Computed values

When a random alloy of Pb0.257Ba0.743Se [Fm-3m] is calculated with r2SCAN+rVV10, the mixing enthalpy is 14.6 meV atom⁻¹, the regular-solution interaction parameter is 0.153 eV per shared site, the theoretical density is 5.68 g/cm^3 and the excess volume relative to Vegard's law is 0.3 %. When a configurationally random alloy of Al<sub>0.625</sub>Ti<sub>0.375</sub>N [P6<sub>3</sub>mc] is calculated with r2SCAN, the mixing enthalpy is 224.9 meV atom⁻¹, the regular-solution interaction parameter is 1.919 eV per shared site, the net spin moment m<sub>s</sub> is 0.06 μB/atom, the theoretical density is 3.73 g/cm^3 and the excess volume relative to Vegard's law is 1.3 %. When a configurationally random alloy of HfS<sub>0.741</sub>Se<sub>1.259</sub> [P-3m1] is calculated with r2SCAN+rVV10, the mixing enthalpy is 2.6 meV atom⁻¹, the regular-solution interaction parameter is 0.017 eV per shared site, the theoretical density is 6.88 g/cm^3 and the excess volume relative to Vegard's law is 0.6 %. We ran r2SCAN on a configurationally random alloy of Ta<sub>0.722</sub>V<sub>0.278</sub>Si<sub>2</sub> [P6<sub>2</sub>22] and found that its mixing enthalpy is 16.3 meV atom⁻¹, its regular-solution interaction parameter is 0.244 eV per shared site, its net spin moment m<sub>s</sub> is 0.00 μB/atom, its theoretical density is 7.99 g/cm^3 and its excess volume relative to Vegard's law is 0.5 %. When a configurationally random alloy of Ta<sub>1.25</sub>V<sub>3.75</sub>Ge<sub>3</sub> [I4/mcm] is calculated with r2SCAN, the mixing enthalpy is 22.4 meV atom⁻¹, the regular-solution interaction parameter is 0.191 eV per shared site, the net spin moment m<sub>s</sub> is 0.00 μB/atom, the theoretical density is 9.04 g/cm^3 and the excess volume relative to Vegard's law is 0.7 %. When a configurationally random alloy of Sc<sub>0.5</sub>Zr<sub>0.5</sub>Ir<sub>3</sub>B<sub>4</sub> [P6<sub>3</sub>/m] is calculated with r2SCAN, the mixing enthalpy is -4.7 meV atom⁻¹, the regular-solution interaction parameter is -0.150 eV per shared site, the net spin moment m<sub>s</sub> is 0.00 μB/atom, the theoretical density is 13.14 g/cm^3 and the excess volume relative to Vegard's law is 0.0 %. When a configurationally random alloy of Sc<sub>0.5</sub>La<sub>0.5</sub>Pd<sub>3</sub> [Pm-3m] is calculated with r2SCAN, the mixing enthalpy is 8.4 meV atom⁻¹, the regular-solution interaction parameter is 0.135 eV per shared site, the theoretical density is 9.98 g/cm^3 and the excess volume relative to Vegard's law is 0.2 %. When a configurationally random alloy of Cd<sub>0.35</sub>Zn<sub>0.65</sub>SnAs<sub>2</sub> [I-42d] is calculated with r2SCAN+rVV10, the mixing enthalpy is 5.8 meV atom⁻¹, the regular-solution interaction parameter is 0.103 eV per shared site, the theoretical density is 5.60 g/cm^3 and the excess volume relative to Vegard's law is 0.0 %.